Calculated properties

According to PBE, ordered Sn0.2Si0.8C (R3m) has a heat of formation of 0.05 eV atom⁻¹.